LAK on r2SCAN geometries run on heavily doped GaAs (F-43m) with 3.12% substitution of Ga by Pb ([Pb] = 6.9×10²⁰ cm⁻³), periodic array of neutral dopants, at the undoped r2SCAN lattice, no spin-orbit coupling (remark: not checked against measurements; its carriers are neither clearly free nor bound) finished: calculated VBM-referenced mean energy of the in-gap impurity band (IB) for majority spin = 1.25 eV, calculated offset from the valence band maximum to the bottom of the majority-spin in-gap dopant band = 0.78 eV, calculated upper edge of the majority-spin impurity band in the gap, measured from the valence band maximum = 1.36 eV, proportion of majority-spin in-gap impurity band states occupied by electrons = 96 %, percentage lead character of the dopant-induced in-gap band in the majority spin channel = 27 %, total projected weight on Pb's neighbors of the in-gap impurity states in the majority spin channel = 46 %
LAK on r2SCAN geometries run on heavily doped ZnTe (F-43m) with 3.12% substitution of Zn by In ([In] = 5.6×10²⁰ cm⁻³), periodic array of neutral dopants, at the undoped r2SCAN+rVV10 lattice, no spin-orbit coupling (remark: not checked against measurements) finished: calculated VBM-referenced mean energy of the in-gap impurity band (IB) for majority spin = 1.79 eV, calculated offset from the valence band maximum to the bottom of the majority-spin in-gap dopant band = 1.49 eV, calculated upper edge of the majority-spin impurity band in the gap, measured from the valence band maximum = 1.87 eV, proportion of majority-spin in-gap impurity band states occupied by electrons = 100 %, percentage indium character of the dopant-induced in-gap band in the majority spin channel = 32 %, total projected weight on In's neighbors of the in-gap impurity states in the majority spin channel = 50 %
LAK on r2SCAN+rVV10 geometries run on Br-doped 2H-MoS2 (P63/mmc) with 1% of S sites substituted (3.7×10²⁰ cm⁻³), bulk layered crystal, periodic array of neutral dopants, at the undoped r2SCAN+rVV10 lattice, site symmetry m, no spin-orbit coupling (remark: not checked against measurements; another form is close in energy, and other methods may prefer it) finished: calculated VBM-referenced mean energy of the in-gap impurity band (IB) for majority spin = 0.66 eV, calculated offset from the valence band maximum to the bottom of the majority-spin in-gap dopant band = 0.63 eV, calculated upper edge of the majority-spin impurity band in the gap, measured from the valence band maximum = 0.68 eV, proportion of majority-spin in-gap impurity band states occupied by electrons = 100 %, percentage bromine character of the dopant-induced in-gap band in the majority spin channel = 10 %, total projected weight on Br's neighbors of the in-gap impurity states in the majority spin channel = 61 %